DFT results

Y2Cr2O3S3 in P-4m2; PBEsol; density ρ 4.492 g/cm^3; mean nearest-neighbor separation 2.176 angstrom; cell parameter a 3.691 angstrom; c 11.56 angstrom; average of the 5 shortest interatomic distances from the Cr site 2.068 angstrom
MnAu in Pm-3m, at the lattice parameters of MnZn; SCAN; electronic DOS in a window of about ±0.4 eV centered on the Fermi energy 0.414 states/eV per atom; largest on-site spin moment 3.919 μB [experiment: unstrained MnAu (CsCl type, tetragonally distorted at room temperature, P4/mmm): ordered moment = 4.6 μB (for Mn, extrapolated to 0 K)]